First-principles data

YMnInS<sub>3</sub> in Cmcm was studied in DFT (r2SCAN), where its 3p-projected electron count per S site in the occupied bands equals 4.8 and its centroid of the occupied S 3p PDOS (E<sub>VBM</sub> = 0) equals -2.69 eV.
Within DFT (r2SCAN), Ti<sub>2</sub>Ni<sub>2</sub>Zn<sub>3</sub> in R-3m is found to have an incompressibility of 132 GPa.
Within r²SCAN+U, K<sub>3</sub>Mg<sub>2</sub>VF<sub>9</sub> in P-3m1 is found to have a V<sub>zz</sub> at the Mg nucleus of 0.039 ×10²¹ V/m², a η<sub>Q</sub>(Mg) of 0.00, a Mg NQCC (absolute value) of 0.186 MHz, a highest Mg NQR frequency of 0.056 MHz, a V<sub>zz</sub> at the V nucleus of -0.118 ×10²¹ V/m² and a η<sub>Q</sub>(V) of 0.00.
LiTlZnBr<sub>4</sub> in P2<sub>1</sub>/m was studied in r²SCAN+rVV10, where its centroid of the occupied Br 4p PDOS (E<sub>VBM</sub> = 0) equals -1.51 eV.